| formula | system | method | remark | Gibbs free energy of the product complex relative to the separated reactants at 25 °C [kJ mol⁻¹] |
|---|---|---|---|---|
| the aqueous cleavage of the Si-Ge bond of Si(GeH3)(OH)F-GeH3 (a cluster model of SiGe) by OH⁻ | 3 further explicit waters, etchant at 1 mol/L, associative path | r2SCAN-D4/SMD//B3LYP-D4 | this method missed its lab check | -120.7 |